{"compound": "melt-quenched amorphous LaAlO₃", "system": "Ga dopant on a La site", "method": "hybrid DFT (HSE06)", "remark": "this method failed its lab check; a learned potential made the glass", "site-to-site standard deviation of the ε(0/-1) transition level relative to the valence band maximum [eV]": 0.27, "site-to-site standard deviation of the ε(-1/-2) transition level relative to the valence band maximum [eV]": 0.16, "site-to-site standard deviation of the ε(0/-2) transition level relative to the valence band maximum [eV]": 0.18}
{"compound": "melt-quenched amorphous Al₂HfO₅", "system": "Na interstitial", "method": "hybrid DFT (HSE06)", "remark": "this method failed its lab check; a learned potential made the glass; the carrier often lies away from the defect", "site-to-site standard deviation of the ε(+1/0) transition level relative to the valence band maximum [eV]": 0.37}
{"compound": "amorphous HfO2", "system": "Eu on Hf's site", "method": "hybrid DFT (HSE06)", "remark": "this method failed its lab check; a learned potential made the glass", "site-to-site standard deviation of the ε(0/-1) transition level relative to the valence band maximum [eV]": 0.19, "site-to-site standard deviation of the ε(-1/-2) transition level relative to the valence band maximum [eV]": 0.26}
{"compound": "melt-quenched amorphous Hf₂Si₂N₂O₅", "system": "K interstitial", "method": "hybrid DFT (HSE06)", "remark": "this method failed its lab check in oxides; a learned potential made the glass; the carrier often lies away from the defect", "site-to-site standard deviation of the ε(+1/0) transition level relative to the valence band maximum [eV]": 0.27}
{"compound": "melt-quenched amorphous AlN", "system": "K interstitial", "method": "hybrid DFT (HSE06)", "remark": "this method failed its lab check in oxides; a learned potential made the glass; the carrier often lies away from the defect", "site-to-site standard deviation of the ε(+1/0) transition level relative to the valence band maximum [eV]": 0.32}
{"compound": "amorphous ZrO2", "system": "C on O's site", "method": "hybrid DFT (HSE06)", "remark": "this method failed its lab check; a learned potential made the glass; often metastable", "site-to-site standard deviation of the ε(0/-1) transition level relative to the valence band maximum [eV]": 0.27, "site-to-site standard deviation of the ε(+1/-1) transition level relative to the valence band maximum [eV]": 0.19}
{"compound": "melt-quenched amorphous Si₂N₂O", "system": "As dopant on an O site", "method": "hybrid DFT (HSE06)", "remark": "this method failed its lab check in oxides; a learned potential made the glass", "site-to-site standard deviation of the ε(+1/0) transition level relative to the valence band maximum [eV]": 0.59, "site-to-site standard deviation of the ε(0/-1) transition level relative to the valence band maximum [eV]": 0.54, "site-to-site standard deviation of the ε(+1/-1) transition level relative to the valence band maximum [eV]": 0.53}
{"compound": "melt-quenched amorphous InGaZnO₄", "system": "native O interstitial", "method": "hybrid DFT (HSE06)", "remark": "this method failed its lab check; a learned potential made the glass", "site-to-site standard deviation of the ε(+1/0) transition level relative to the valence band maximum [eV]": 0.22, "site-to-site standard deviation of the ε(0/-1) transition level relative to the valence band maximum [eV]": 0.11, "site-to-site standard deviation of the ε(-1/-2) transition level relative to the valence band maximum [eV]": 0.25, "site-to-site standard deviation of the ε(0/-2) transition level relative to the valence band maximum [eV]": 0.13}
{"compound": "melt-quenched amorphous La₂Si₂O₇", "system": "F interstitial", "method": "hybrid DFT (HSE06)", "remark": "this method failed its lab check; a learned potential made the glass; the carrier often lies away from the defect", "site-to-site standard deviation of the ε(0/-1) transition level relative to the valence band maximum [eV]": 0.20}
{"compound": "melt-quenched amorphous SrTiO₃", "system": "W dopant on a Ti site", "method": "hybrid DFT (HSE06)", "remark": "this method failed its lab check; a learned potential made the glass", "site-to-site standard deviation of the ε(+2/+1) transition level relative to the valence band maximum [eV]": 0.24, "site-to-site standard deviation of the ε(+1/0) transition level relative to the valence band maximum [eV]": 0.12, "site-to-site standard deviation of the ε(0/-1) transition level relative to the valence band maximum [eV]": 0.23}
{"compound": "melt-quenched amorphous In₂O₃", "system": "O-site vacancy", "method": "hybrid DFT (HSE06)", "remark": "this method failed its lab check; a learned potential made the glass; often metastable", "site-to-site standard deviation of the ε(+2/0) transition level relative to the valence band maximum [eV]": 0.15}
{"compound": "melt-quenched amorphous Al₂SiO₅", "system": "Cu interstitial", "method": "hybrid DFT (HSE06)", "remark": "this method failed its lab check; a learned potential made the glass; HSE06 spreads holes too much in silica", "site-to-site standard deviation of the ε(+2/+1) transition level relative to the valence band maximum [eV]": 0.32, "site-to-site standard deviation of the ε(+1/0) transition level relative to the valence band maximum [eV]": 0.33, "site-to-site standard deviation of the ε(0/-1) transition level relative to the valence band maximum [eV]": 0.60, "site-to-site standard deviation of the ε(+1/-1) transition level relative to the valence band maximum [eV]": 0.31}
{"compound": "melt-quenched amorphous HfSiO₄", "system": "F dopant on an O site", "method": "hybrid DFT (HSE06)", "remark": "this method failed its lab check; a learned potential made the glass", "site-to-site standard deviation of the ε(+1/0) transition level relative to the valence band maximum [eV]": 0.33, "site-to-site standard deviation of the ε(0/-1) transition level relative to the valence band maximum [eV]": 0.63, "site-to-site standard deviation of the ε(+1/-1) transition level relative to the valence band maximum [eV]": 0.33}
{"compound": "melt-quenched amorphous SiN₁.₃₃₃", "system": "Lu dopant on a Si site", "method": "hybrid DFT (HSE06)", "remark": "this method failed its lab check in oxides; a learned potential made the glass; the carrier often lies away from the defect", "site-to-site standard deviation of the ε(0/-1) transition level relative to the valence band maximum [eV]": 0.37}
{"compound": "amorphous SiO2", "system": "interstitial Fe", "method": "hybrid DFT (HSE06)", "remark": "this method failed its lab check; a learned potential made the glass; HSE06 spreads holes too much in silica", "site-to-site standard deviation of the ε(+2/+1) transition level relative to the valence band maximum [eV]": 0.19, "site-to-site standard deviation of the ε(+1/0) transition level relative to the valence band maximum [eV]": 0.57}
{"compound": "melt-quenched amorphous Y₂O₃", "system": "N dopant on an O site", "method": "hybrid DFT (HSE06)", "remark": "this method failed its lab check; a learned potential made the glass", "site-to-site standard deviation of the ε(+1/0) transition level relative to the valence band maximum [eV]": 0.40, "site-to-site standard deviation of the ε(0/-1) transition level relative to the valence band maximum [eV]": 0.29, "site-to-site standard deviation of the ε(+1/-1) transition level relative to the valence band maximum [eV]": 0.30}